DFT results

- HfO₂ + 3.12 at.% Ca (cation basis), orthorhombic Pbca, antipolar, with 1.56% of O sites empty to balance the dopant charge, in-plane lattice fixed to the polar phase's (111) plane at +1% biaxial strain, most stable orientation of this phase, one Hf₃₁CaO₆₃ special quasirandom structure: r²SCAN+rVV10 mean Bader net atomic charge on calcium 1.58 e, mean Bader net atomic charge on hafnium 2.73 e, mean Bader net atomic charge on oxygen -1.37 e
- the reaction Ru(C2H5)Cp(CO)* → Ru(C2H5)(CO)* + (Cp)* on Ru(10-11): r²SCAN+rVV10//rev-vdW-DF2 (remark: the same calculation in rev-vdW-DF2 missed its lab check; a bond is so stretched that an adsorbate may be little more than its pieces; the barrier may be far too high, as the path may not begin at the reactant's lowest pose; the path may not begin at the reactant's pose) activation energy from the adsorbed reactant 0.95 eV
- the reactant complex of the gas-phase protolysis Cu(iPr-amd) + CH3OH → Cu(CH3O) + HiPr-amd, singlet; HiPr-amd: N,N'-diisopropylacetamidine, iPr-amd: N,N'-diisopropylacetamidinate: ωB97X-D3(BJ) entropy with respect to the infinitely separated reactants (298 K, 1 bar) -177.4 J/(mol K), Hirshfeld partial charge summed over the first reactant's atoms 0.06 e
- a-SiO₂ with 4.1 OH/nm², etch step (*O)2Si(OH)2 + H2O(g) → (*O)Si(OH)3 + *OH (H2O breaking the Si-O back bond), initial first coordination shell of one Si: four O neighbors at 1.60, 1.63, 1.64, 1.64 Å, in-plane cell area 1.45 nm²: transition-state theory on rev-vdW-DF2//r²SCAN+rVV10 (remark: r2SCAN+rVV10 missed its lab check on barriers; a higher saddle may lie on the way; one patch of a glass that a learned potential made; one site of one small amorphous model; the surface is metastable, as it has a lower form) common logarithm of the reaction frequency per free site in s⁻¹ at 25 °C, gas supplied at 1 Torr -9.4, common logarithm of the reaction frequency per free site in s⁻¹ at 250 °C, gas supplied at 1 Torr -4.6, common logarithm of the reaction frequency per free site in s⁻¹ at 600 °C, gas supplied at 1 Torr -1.9, log10 of the first-order rate constant in s⁻¹ for reaction of the adsorbed reactant at 25 °C -7.2, log10 of the first-order rate constant in s⁻¹ for reaction of the adsorbed reactant at 250 °C 1.0, log10 of the first-order rate constant in s⁻¹ for reaction of the adsorbed reactant at 600 °C 5.3
- Al₀.₈₃Sc₀.₁₇N (wurtzite), La content 8.33% of cation sites, σ = 0, single SQS configuration, Al₃₆Sc₈La₄N₄₈: r²SCAN+rVV10 average Born effective charge of Al perpendicular to the c axis 2.62 e, average Born effective charge of Al, ∥ c 2.74 e, average Born effective charge of La perpendicular to the c axis 3.71 e, average Born effective charge of La, ∥ c 3.82 e, average Born effective charge of Sc perpendicular to the c axis 3.07 e, average Born effective charge of Sc, ∥ c 3.33 e
- Al/Ti(0001) (single adatom), non-reacted adsorption configuration: RPBE (remark: the same calculation in r2SCAN+rVV10 missed its lab check; the slab's magnetism may be an artefact) energy gain on adsorption of an isolated atom, E(slab) + E(free atom) − E(adatom/slab) 3.26 eV
- breaking of the Si-C bond in a cluster model of SiC or SiCO, Si(OH)₃-CH₂SiH₃, by H2O in the aqueous phase, 1 further explicit water, in pure water, direct path with no adduct: LC-ωPBE-D3(BJ)/SMD//B3LYP-D4 (remark: this method missed its lab check; the change with temperature is unreliable) log10 of the pseudo-first-order Eyring rate constant per bond in s⁻¹ at 80 °C in pure water -18.1, log10 of the pseudo-first-order Eyring rate constant per bond in s⁻¹ at 160 °C in pure water -13.7
- wurtzite Zn₀.₆₇Mg₀.₃₃O:Li (4.17% of cation sites) with compensating O vacancies (2.08% of O sites), σ = 0, single SQS configuration, Zn₃₀Mg₁₆Li₂O₄₇: DFT-PBEsol (remark: not checked against measurements) k_t^2 12.9 %
- TS1 structure on the aqueous-phase pathway for Si–N scission of Si(OH)₃-NHCH₃ (a molecular model of SiCN) by the HF₂⁻ anion, 3 further explicit waters, etchant at 1 mol/L, associative path; at this point: Si-F forms: B3LYP-D4/C-PCM Si-N bond distance (bond to the leaving group) 1.871 angstrom, abs(ν_imag) 133 cm^-1, bond-forming Si–F distance 2.451 angstrom, entering group–reaction centre–leaving group angle 168 deg
- tantalum mononitride (space group No. 187), WC-type phase, compressed in the [21̄1̄0] direction under uniaxial stress conditions: DFT-r2SCAN change in volume when compressed to 12% strain -7.6 %, change in volume when compressed to 14% strain -9.0 %, change in volume when compressed to 16% strain -10.2 %, change in volume when compressed to 18% strain -11.6 %, change in volume when compressed to 20% strain -12.8 %
- molybdenum phosphide (space group No. 187), free-standing (0001) slab, 0.48 nm thick,, atomic layers: 3, termination: P on both faces: RPBE on rescaled r²SCAN geometries (remark: a lower magnetic state may have been missed) N(E_F) 1.23 states/(eV atom)
- free pair of neutral xenon and lanthanum atoms, lowest of the calculated electronic states: scalar-relativistic r²SCAN highest occupied molecular orbital (HOMO) energy at r = 2.4 Å -2.58 eV, highest occupied molecular orbital (HOMO) energy at r = 2.6 Å -2.69 eV, highest occupied molecular orbital (HOMO) energy at r = 2.8 Å -2.79 eV, highest occupied molecular orbital (HOMO) energy at r = 3 Å -2.58 eV, highest occupied molecular orbital (HOMO) energy at r = 3.25 Å -2.67 eV, highest occupied molecular orbital (HOMO) energy at r = 3.5 Å -2.76 eV
- CF₂ on Cu(111): rev-vdW-DF2 shortest C-Cu distance (adsorbate C, surface Cu) 2.01 angstrom, F–C bond length in the adsorbate 1.35 angstrom
- amorphous Al2O3 with 7.2 OH per nm², band of the bend of OH bonded to two Al (the 3rd highest in wavenumber of 6 such; one mode per cell), 1.1 nm² cell: r²SCAN+rVV10 (remark: not checked against measurements; one small patch, and a learned potential made the glass) IR band intensity per simulation cell (electric field along the surface normal) 0.1 km/mol
- the gas-phase dissociative ionization e⁻ + Mo(CO)2(PF3) → Mo(CO)2 + PF3⁺ + 2 e⁻: ωB97M-V//ωB97X-D3(BJ) (remark: not checked against measurements; a ground state's spin is unsure) thermodynamic energy threshold E_thr at 0 K 13.71 eV
- CH₂NH(a) → CH₂(a) + NH(a) on the Si-terminated (111) surface of TiSi₂ with the C54 structure: harmonic transition-state theory on optB88-vdW//rev-vdW-DF2 (remark: the same calculation in rev-vdW-DF2 missed its lab check on barriers) log10(k_f/s⁻¹) at 200 °C 2.1, log10(k_f/s⁻¹) at 300 °C 4.1, log10(k_f/s⁻¹) at 400 °C 5.6, log10 of the backward rate constant in site⁻¹ s⁻¹ at 300 °C and unit coverages 1.1, log10 of the fraction of gas-phase collisions with the surface that lead to reaction at 300 °C -0.1